First-principles data

Task: estimate the HSE06 result for K5AuSn4 (space group I-4).
Answer: calculated bandgap energy 1.0 eV

Q: What does HSE06 give for Lu<sub>3</sub>RbO<sub>4</sub>F<sub>2</sub> (space group P-3m1, trigonal)?
A: The calculated bandgap energy is 4.3 eV.

Q: What does HSE06 give for NaBeP (space group Pnma)?
A: The calculated bandgap energy is 2.2 eV.

Task: estimate the r²SCANh result for PbZr2SnO6 (space group R3m).
Answer: calculated bandgap energy 3.6 eV

Q: What does HSE06 give for Ra<sub>7</sub>O<sub>4</sub>I<sub>6</sub> (space group C2/m, monoclinic)?
A: The calculated bandgap energy is 2.7 eV.

Task: estimate the r²SCAN+rVV10 result for VCa<sub>2</sub>LiN<sub>3</sub> (space group C2/m, monoclinic).
Answer: calculated bandgap energy 0.9 eV

Task: estimate the PBE result for half-Heusler PtHoSb (remark: 4f levels left out).
Answer: calculated bandgap energy 0.0 eV

Q: What does HSE06 give for Y<sub>3</sub>SbSe<sub>6</sub> (space group C2/m, monoclinic)?
A: The calculated bandgap energy is 1.8 eV.